1. orthorhombic Ba4PdBi8 in Pmm2: r2SCAN+rVV10 electrons per atom (filled shells, Ba 5p) 6.0, band centre from the Fermi level (filled shells, Ba 5p) -13.86 eV, electrons per atom (filled shells, Pd 4d) 9.4, band centre from the Fermi level (filled shells, Pd 4d) -3.27 eV, electrons per atom (filled shells, Bi 6s) 1.9, band centre from the Fermi level (filled shells, Bi 6s) -10.74 eV
2. Pd5PbSi in P4/mmm: r2SCAN electrons per atom (filled shells, Pd 4d) 9.3, band centre from the Fermi level (filled shells, Pd 4d) -3.10 eV, electrons per atom (filled shells, Pb 6s) 1.6, band centre from the Fermi level (filled shells, Pb 6s) -8.96 eV, electrons per atom (filled shells, Pb 6p) 2.4, band centre from the Fermi level (filled shells, Pb 6p) -3.97 eV
3. rhombohedral VMnCo4Si2 in R-3m: r2SCAN electrons per atom (filled shells, Si 3p) 3.2, band centre from the Fermi level (filled shells, Si 3p) -4.93 eV
4. hexagonal Mg3RuRh2In3 in P-62m: r2SCAN electrons per atom (filled shells, In 5p) 2.4, band centre from the Fermi level (filled shells, In 5p) -3.20 eV
5. orthorhombic monocalcium gallate (CaGa2O4) in Pbcm: r2SCAN electrons per atom (filled shells, Ga 4s) 0.5, band centre from the valence band top (filled shells, Ga 4s) -5.04 eV, electrons per atom (filled shells, Ga 4p) 0.8, band centre from the valence band top (filled shells, Ga 4p) -2.97 eV, electrons per atom (filled shells, O 2p) 5.0, band centre from the valence band top (filled shells, O 2p) -1.85 eV
6. rhombohedral Mg6RuZn12 in R-3: r2SCAN electrons per atom (filled shells, Ru 4d) 8.2, band centre from the Fermi level (filled shells, Ru 4d) -2.07 eV, electrons per atom (filled shells, Zn 3d) 10, band centre from the Fermi level (filled shells, Zn 3d) -7.63 eV
7. Ag3Ni2O4 in P63/mmc: r2SCAN electrons per atom (filled shells, Ag 4d) 9.8, band centre from the Fermi level (filled shells, Ag 4d) -4.16 eV, electrons per atom (filled shells, Ni 3d) 8.1, band centre from the Fermi level (filled shells, Ni 3d) -2.74 eV, electrons per atom (filled shells, O 2p) 5.0, band centre from the Fermi level (filled shells, O 2p) -4.48 eV
8. orthorhombic La6Co2Ge in Immm: r2SCAN electrons per atom (filled shells, Ge 4s) 1.4, band centre from the Fermi level (filled shells, Ge 4s) -8.07 eV, electrons per atom (filled shells, Ge 4p) 2.9, band centre from the Fermi level (filled shells, Ge 4p) -1.98 eV
9. monoclinic NiPd2Te4 in C2/m: r2SCAN electrons per atom (filled shells, Te 5p) 4.2, band centre from the Fermi level (filled shells, Te 5p) -3.81 eV
10. CaPd2Sn in R-3m: r2SCAN electrons per atom (filled shells, Pd 4d) 9.5, band centre from the Fermi level (filled shells, Pd 4d) -3.02 eV, electrons per atom (filled shells, Sn 5s) 1.5, band centre from the Fermi level (filled shells, Sn 5s) -7.81 eV, electrons per atom (filled shells, Sn 5p) 3.1, band centre from the Fermi level (filled shells, Sn 5p) -2.88 eV
11. Y4AsPTe2 in P2/m: r2SCAN+rVV10 electrons per atom (filled shells, Y 4d) 2.1, electrons per atom (filled shells, As 4s) 1.5, band centre from the Fermi level (filled shells, As 4s) -11.40 eV, electrons per atom (filled shells, As 4p) 3.9, band centre from the Fermi level (filled shells, As 4p) -3.29 eV, electrons per atom (filled shells, P 3p) 4.0
12. monoclinic Rb3ScU2S6 in C2/m: r2SCAN+rVV10 electrons per atom (filled shells, Rb 4p) 6.0, band centre from the Fermi level (filled shells, Rb 4p) -12.59 eV, electrons per atom (filled shells, Sc 3d) 1.6, electrons per atom (filled shells, U 6d) 2.1, electrons per atom (filled shells, U 5f) 3.1, band centre from the Fermi level (filled shells, U 5f) -0.55 eV
13. trigonal CsTlRe2O8 in P-3m1: r2SCAN+rVV10 electrons per atom (filled shells, Cs 5p) 6.0, band centre from the valence band top (filled shells, Cs 5p) -5.70 eV, electrons per atom (filled shells, Tl 6s) 1.9, band centre from the valence band top (filled shells, Tl 6s) -1.61 eV, electrons per atom (filled shells, Tl 6p) 0.4, band centre from the valence band top (filled shells, Tl 6p) -3.61 eV
14. tetragonal Ta4FeRu3 in I4/mmm: r2SCAN electrons per atom (filled shells, Ta 5d) 3.9, band centre from the Fermi level (filled shells, Ta 5d) -3.46 eV, electrons per atom (filled shells, Fe 3d) 6.8, band centre from the Fermi level (filled shells, Fe 3d) -2.50 eV, electrons per atom (filled shells, Ru 4d) 7.3, band centre from the Fermi level (filled shells, Ru 4d) -3.77 eV
15. monoclinic Ba2Mg2Pd in C2/c: r2SCAN electrons per atom (filled shells, Ba 5p) 6.0, band centre from the Fermi level (filled shells, Ba 5p) -14.31 eV, electrons per atom (filled shells, Pd 4d) 9.7, band centre from the Fermi level (filled shells, Pd 4d) -2.89 eV
16. hexagonal Y3IrGa3Sn2 in P-62m: r2SCAN electrons per atom (filled shells, Y 4d) 2.1, band centre from the Fermi level (filled shells, Y 4d) -2.75 eV, electrons per atom (filled shells, Ir 5d) 8.0, band centre from the Fermi level (filled shells, Ir 5d) -3.19 eV, electrons per atom (filled shells, Ga 4s) 1.1, band centre from the Fermi level (filled shells, Ga 4s) -7.14 eV
17. monoclinic CmBr2Cl in Pm: r2SCAN+rVV10 electrons per atom (filled shells, Cm 6d) 1.7, electrons per atom (filled shells, Cm 5f) 7.1, band centre from the valence band top (filled shells, Cm 5f) -2.06 eV, electrons per atom (filled shells, Br 4p) 5.3, band centre from the valence band top (filled shells, Br 4p) -1.58 eV, electrons per atom (filled shells, Cl 3p) 5.4
18. monoclinic KRh(SO4)2 in C2/m: r2SCAN electrons per atom (filled shells, K 3p) 6.0, band centre from the valence band top (filled shells, K 3p) -11.85 eV, electrons per atom (filled shells, Rh 4d) 7.3, band centre from the valence band top (filled shells, Rh 4d) -2.14 eV, electrons per atom (filled shells, S 3p) 1.2, band centre from the valence band top (filled shells, S 3p) -7.43 eV
19. tetragonal Sr2FeVO6 in P4/mmm: r2SCAN+U electrons per atom (filled shells, Fe 3d) 5.7, band centre from the Fermi level (filled shells, Fe 3d) -5.74 eV, electrons per atom (filled shells, V 3d) 2.9, band centre from the Fermi level (filled shells, V 3d) -4.78 eV, electrons per atom (filled shells, O 2p) 5.1, band centre from the Fermi level (filled shells, O 2p) -3.23 eV
20. monoclinic La2Rh2Cu in C2/c: r2SCAN electrons per atom (filled shells, La 5d) 2.2, band centre from the Fermi level (filled shells, La 5d) -2.45 eV, electrons per atom (filled shells, La 4f) 0.2, band centre from the Fermi level (filled shells, La 4f) -2.04 eV, electrons per atom (filled shells, Rh 4d) 8.4, band centre from the Fermi level (filled shells, Rh 4d) -2.40 eV
21. orthorhombic MoNiP2 in Pnma: r2SCAN electrons per atom (filled shells, Mo 4d) 5.5, band centre from the Fermi level (filled shells, Mo 4d) -3.77 eV, electrons per atom (filled shells, Ni 3d) 8.8, band centre from the Fermi level (filled shells, Ni 3d) -3.06 eV, electrons per atom (filled shells, P 3p) 3.5, band centre from the Fermi level (filled shells, P 3p) -5.24 eV
22. Ca3MgO4 in P4/mmm: r2SCAN electrons per atom (filled shells, O 2p) 5.4, band centre from the valence band top (filled shells, O 2p) -1.23 eV
23. monoclinic CsNaHgCl4 in P2_1/m: r2SCAN+rVV10 electrons per atom (filled shells, Cs 5p) 6.0, band centre from the valence band top (filled shells, Cs 5p) -6.12 eV, electrons per atom (filled shells, Hg 5d) 10, band centre from the valence band top (filled shells, Hg 5d) -5.15 eV, electrons per atom (filled shells, Cl 3p) 5.7, band centre from the valence band top (filled shells, Cl 3p) -1.13 eV
24. orthorhombic Hf5ZrIn6 in Immm: r2SCAN electrons per atom (filled shells, Hf 5d) 3.1, band centre from the Fermi level (filled shells, Hf 5d) -1.77 eV, electrons per atom (filled shells, Zr 4d) 3.2, band centre from the Fermi level (filled shells, Zr 4d) -1.63 eV, electrons per atom (filled shells, In 5s) 1.0, band centre from the Fermi level (filled shells, In 5s) -6.34 eV